First-principles data

The reaction O-H* + Ru(EtCp)2 → O-Ru(EtCp)* + EtCpH (Ru(EtCp)2 = bis(ethylcyclopentadienyl)ruthenium) at a full inhibitor layer of benzoic acid (bound by PhCOOH + OH* → C7H5O2* + H2O; 3.4 per nm²) on OH-terminated amorphous SiO2 (4.1 OH nm⁻²) (1.45 nm² supercell, gas pressure 10 Pa) was studied in transition-state theory on HSE06-D3(BJ)//r²SCAN+rVV10 (remark: not checked against measurements; from a constrained structure, not a true saddle; one patch of a glass that a learned potential made; the final products' energy is unknown; the slab has a lower form; with estimated vibrations), where its log10(r_net / s⁻¹) per site at 150 °C, competing reactions neglected equals -83.0, its log10(r_net / s⁻¹) per site at 250 °C, competing reactions neglected equals -67.7 and its log10(r_net / s⁻¹) per site at 350 °C, competing reactions neglected equals -57.4.
Tris(cyclopentadienyl)lanthanum adsorbed on a full inhibitor layer of aniline (bound by aniline → C6H6N* + ½ H2; 4.5 per nm²) on clean TiN(100) (cell footprint 1.78 nm²) was studied in transition-state theory on r²SCAN+rVV10 (remark: not checked against measurements; its electronic state is in doubt; with estimated vibrations), where its activation energy of non-dissociative desorption at 250 °C (Arrhenius) equals 0.71 eV, its log10(ν_des / s⁻¹) for desorption of the intact molecule at 250 °C equals 17.6, its 150 °C rate constant for desorption as the intact molecule, as log10(k/s⁻¹) equals 9.1, its 250 °C rate constant for desorption as the intact molecule, as log10(k/s⁻¹) equals 10.7 and its 350 °C rate constant for desorption as the intact molecule, as log10(k/s⁻¹) equals 11.8.
Within RPBE//r²SCAN+rVV10, the reaction MoCl5 → MoCl3* + Cl* + Cl* (in which further bonds part too) on pristine tetragonal W2N(001) adopting the β-Mo2N structure (cell footprint 1.46 nm²) (remark: not checked against measurements; its electronic state is in doubt; other bonds change too; the slab has a lower form) is found to have a ΔE_r for forming the adsorbed products from the non-interacting reactants, with the surface annealed of -5.34 eV.
Within r²SCAN+rVV10, the reaction Mo(NtBu)2(NMe2)* + H2 → MoH(NtBu)(NHtBu)(NMe2)* on hydroxylated monoclinic ZrO2(-111), with 4.5 bridging OH per nm², carrying the product of O-H* + Mo(NtBu)2(NMe2)2 → O-Mo(NtBu)2(NMe2)* + HNMe2 (cell footprint 1.33 nm²) is found to have a final-state (FS) bond length of the new H–N bond of 1.02 Å and a final-state (FS) bond length of the new Mo–H bond of 1.65 Å.